Calculated properties

At the PW91 level, a nanosheet of trigonal vanadium disulfide [P-3m1] (3L) shows a work function of 5.43 eV.
At the PBEsol level, a (010)-oriented orthorhombic CoNiCuAl3 surface [Amm2] (film 4.1 angstroms in thickness) shows a density of states within about 0.2 eV of the Fermi level of 0.578 states/eV per atom.
According to r2SCAN+D3(BJ), a (11-20)-oriented trigonal GaAl2PAs2 surface [P3m1] (film 7.9 angstroms in thickness) has an ionization potential of 5.63 eV.
At the PBE level, a neutral missing Ir atom (site 3 of 3) in monoclinic IrPtSi2 [Cm] (32-atom host supercell) shows a density of states within about 0.4 eV of the Fermi level of 0.193 states/eV per atom.